Calculated properties

DFT (r2SCAN) predicts that wurtzite ZnO with Mg on 4.17% of the cation sites (stress-free, one quasi-random Zn46Mg2O48 cell) (remark: not checked against measurements) has a c-axis longitudinal acoustic velocity with piezoelectric stiffening of 6.52 km/s. DFT (r2SCAN) predicts that yttrium-doped wurtzite Al$_{0.67}$Sc$_{0.33}$N (16.7% of cation sites) ((0001) layer biaxially strained by +2%, one Al$_{24}$Sc$_{16}$Y$_8$N$_{48}$ quasirandom cell, no configurational averaging) (remark: not checked against measurements) has a c-axis longitudinal acoustic velocity with piezoelectric stiffening of 7.67 km/s.